First-principles data

[DFT-LDA] 1T-TiTe2, nanosheet, layer count 1: average DOS within approximately ±0.2 eV of the Fermi level = 0.501 states/eV per atom
[WC] gamma-ZrH (P42/mmc), (101) surface, 8.1 Å film: average DOS within approximately ±0.2 eV of the Fermi level = 0.886 states/eV per atom
[v2-sregTM] Ag5Cu3 (C2/m), (100) surface, 13.5 Å film: average DOS within approximately ±0.2 eV of the Fermi level = 0.324 states/eV per atom
[DFT (PBEsol)] TaPd2Au6 (C2/m, monoclinic) (remark: doubtful): average DOS within approximately ±0.2 eV of the Fermi level = 0.473 states/eV per atom